Computed values

alpha-quartz SiO2 (space group P3221), Al on Si's site next to N on O's site, charge 0, spin 1, about C1 symmetry, nucleus: O with 1 Si at 1.58 Å and 1 Al at 1.70 Å, 2.78 Å from the atom with the most spin
functional: r2SCAN on HSE06 geometries
C_Q(¹⁷O): -3.11 MHz
∫(ρ↑ − ρ↓) dV over the atom's Voronoi cell: 0.029 electrons

adsorbate-free W(110) against non-crystalline Si3N4 with 4.3 NH2 and 4.3 NH per square nanometre, initial uptake of dimethylbis(methylcyclopentadienyl)hafnium after the inhibitor aniline (100 Pa; a full layer wherever it stays), at 10 Pa precursor
functional: transition-state theory on r2SCAN+rVV10 (no better than guessing on published processes)
remark: this method missed its lab check on sticking probabilities; first steps on ideal surfaces, not a film's selectivity; one patch of a glass that a learned potential made; the slab has a lower form; this approach missed its lab check on selectivity; uptake on W(110) is rough
lg of the substrate-to-substrate uptake rate ratio, W(110) divided by Si3N4, T = 150 °C: 7.9
lg of the substrate-to-substrate uptake rate ratio, W(110) divided by Si3N4, T = 250 °C: 6.4
lg of the substrate-to-substrate uptake rate ratio, W(110) divided by Si3N4, T = 350 °C: 5.4

gas-phase dissociative electron attachment e⁻ + EtCpH → C6H7⁻ (SMILES [CH2]C1=CC=CC1) + CH3, parent molecule: 1-ethylcyclopentadiene
functional: ωB97M-V//ωB97X-D3(BJ)
remark: not checked against measurements
E_th (thermochemical, 0 K): 2.42 eV

SiH2Cl2 on NH-terminated TiN(111), with 1 ML NH in the next-layer N sites, molecular adsorbate, areal density 1.08 nm⁻²
functional: rev-vdW-DF2
remark: not checked against measurements; an idealized termination
adsorption energy E_ads (negative = exothermic): -0.31 eV

pristine Pd(111) surface, etch step CH3Cl(g) → CH3 (on 1 Pd) + Cl (on 3 Pd) (CH3Cl breaking its C-Cl bond), surface unit cell of 1.05 nm²
functional: transition-state theory on rev-vdW-DF2//r2SCAN+rVV10
remark: not checked against measurements; its electronic state is in doubt
log10 of the rate per empty site in s⁻¹ for gas-phase reactant at 1 Torr crossing the barrier at 25 °C: -2.4
log10 of the rate per empty site in s⁻¹ for gas-phase reactant at 1 Torr crossing the barrier at 250 °C: 0.2
log10 of the rate per empty site in s⁻¹ for gas-phase reactant at 1 Torr crossing the barrier at 600 °C: 1.9
log10(k/s⁻¹) from the adsorbed state at 25 °C: -0.4
log10(k/s⁻¹) from the adsorbed state at 250 °C: 5.5
log10(k/s⁻¹) from the adsorbed state at 600 °C: 8.8

amorphous InGaZnO4 quenched at 3 K/ps, O atom (neighbours Ga at 1.88 Å (which has 4 O), Ga at 1.89 Å (4 O), In at 2.17 Å (5 O); H at 2.22 Å; 2.22 Å from the defect) at interstitial H (charge 0; as H on metal; nearest metals Zn at 1.8 Å, Ga at 2.1 Å, Ga at 2.4 Å, Ga at 2.6 Å and Ga at 3.3 Å)
functional: DFT (r2SCAN)
remark: a learned potential made the glass; the structure isn't a minimum in HSE06; this form is never the stable one in HSE06
atomic s spin population ρ_s in the PAW sphere: 0.004 electrons
on-site p spin magnetisation within the PAW radius: 0.068 electrons

gas-phase dissociative electron attachment e⁻ + SiMeI → SiMe⁻ + I
functional: ωB97M-V//ωB97X-D3(BJ)
remark: not checked against measurements
E_th (thermochemical, 0 K): 2.36 eV

amorphous In-Ga-Zn oxide (In:Ga:Zn = 5:1:3), In atom (bonded to 6 O; to 5 O without the defect; 3.36 Å from the defect) at an O vacancy holding two H (charge 0; as two H on metals; the missing O was bonded to 3 In and 1 Ga; nearest metals Ga at 1.9 Å, In at 2.3 Å, In at 2.3 Å, In at 2.4 Å and In at 3.5 Å)
functional: HSE06 on r2SCAN geometries
remark: such values missed their lab check, which had only other elements; a learned potential made the glass; the sign means little, as η is near 1
indium-115 quadrupolar coupling C_Q: 267 MHz

interstitial O2 molecule in a-InGaO with In:Ga = 1:5, void-adjacent site where it sits as triplet O2 in charge state 0, neither O bonded to a metal
functional: HSE06 (relaxed in HSE06)
remark: a learned potential made the glass; not checked against measurements, and a related check on crystals missed; one site in one model; includes a lasting rearrangement of the glass
U_eff: 0.38 eV

direct conversion of solid CrO2F2 into CrO2F2 vapor, layer lattice, sp. gr. P21/c, primitive-cell Z = 4
functional: rev-vdW-DF2
remark: this method missed its lab check on differences between like compounds; the volume may be wrong, to judge by measurements; the crystal's bond lengths may be wrong, to judge by measurements
ZPE correction to the sublimation energy: -2.7 kJ mol⁻¹

fluorinated α-Al2O3(0001), with 15.3 bridging F per nm², etch step *AlF3 + HCl(g) → *AlF3-Cl + H (on 1 O) (HCl splitting its H-Cl bond), 1.37 nm² cell
functional: r2SCAN+rVV10
Bader charge on the reacting O atom in the transition state: -1.57 e
Bader charge on the reacting Al atom in the transition state: 2.62 e
Bader charge on the reacting Cl atom in the transition state: -0.61 e
Bader charge on the reacting H atom in the transition state: 0.49 e

aqueous cleavage of the Si-O bond of SiF2-O in the ring SiF2O(SiH2O)4 (a cluster model of SiO2) by F⁻, explicit solvation by 3 further H2O, 1 mol dm⁻³ etchant, by an associative mechanism
functional: ωB97M-V/SMD//B3LYP-D4
remark: this method missed its lab check
gas-phase ΔE_el part of the activation Gibbs energy at 25 °C: 111.5 kJ mol⁻¹
implicit solvation term in ΔG‡ (25 °C): -65.4 kJ mol⁻¹
zero-point component ΔE_ZPE of the Gibbs activation energy at 25 °C: -7.5 kJ mol⁻¹
thermal enthalpy correction to ΔG‡ (excluding ZPE) at 25 °C: -8.3 kJ mol⁻¹
−TΔS‡ at 25 °C: 17.5 kJ mol⁻¹

reaction Rh(Me-amd)(CO)2* + H* → Rh(CO)2* + HMe-amd* on Rh(111), HMe-amd: N,N'-dimethylacetamidine, Me-amd: N,N'-dimethylacetamidinate
functional: harmonic transition-state theory on RPBE//rev-vdW-DF2
remark: DFT didn't follow the whole path
log10 of the forward rate constant in s⁻¹ at 200 °C, per site at unit coverages: 6.0
log10 of the forward rate constant in s⁻¹ at 300 °C, per site at unit coverages: 7.4
log10 of the forward rate constant in s⁻¹ at 400 °C, per site at unit coverages: 8.3
log10 of the site-normalized backward rate constant in s⁻¹ at unit coverages, 300 °C: 10.4

a single Mo adatom on monolayer MoS2 under 1.5% of biaxial tension
functional: transition-state theory on HSE06//r2SCAN+rVV10 with r2SCAN+rVV10's prefactor
remark: the same calculation in r2SCAN+rVV10 missed its lab check on barriers; the adatom is metastable, as it's lower once it enters or rearranges the surface; assumes that the spin changes freely along the path
single-path hopping rate in the most favorable direction at 25 °C: 4.1e+08 s⁻¹
single-path hopping rate in the most favorable direction at 100 °C: 3.4e+09 s⁻¹
single-path hopping rate in the most favorable direction at 250 °C: 3.8e+10 s⁻¹
single-path hopping rate in the most favorable direction at 400 °C: 1.5e+11 s⁻¹

amorphous In-Zn oxide (In:Zn = 1:1), O atom (neighbours Zn at 2.01 Å (which has 4 O), Zn at 2.03 Å (4 O), Zn at 2.09 Å (4 O), In at 2.24 Å (5 O); 2.35 Å from the defect) at interstitial H (charge 0; as H on metal; nearest metals Zn at 1.8 Å, Zn at 1.8 Å, Zn at 2.9 Å, Zn at 3.1 Å and In at 3.6 Å)
functional: HSE06 on r2SCAN geometries
remark: a learned potential made the glass; this form is never the stable one in HSE06
atomic s spin population ρ_s in the PAW sphere: 0.008 electrons
on-site p spin magnetisation within the PAW radius: 0.204 electrons

regular arsenic-arsenic bond near the interface of Al2O3 with the arsenic-terminated (001) face of In0.5Ga0.5As, 1.2 Å into the In0.5Ga0.5As from interface 1, the upper As-terminated (001) face of In0.5Ga0.5As against Al2O3, total charge 0, reaction: among the atoms of As-As + HF, a step that breaks As-As, Al-O and F-H and forms As-As, As-H, Al-F and Al-F
functional: DFT (r2SCAN)
remark: one path at one site in one model; a more direct path may be much lower; an end point may not be fully relaxed; the path dips below its start; not checked against measurements
forward barrier height: 0.29 eV